Computed values

Compound  Symmetry  Method  Distance between the nearest scandium and rhodium atoms [angstrom]  Distance between the nearest titanium and rhodium atoms [angstrom]
ScTiRh₂  No. 123  DFT-r2SCAN  2.73  2.73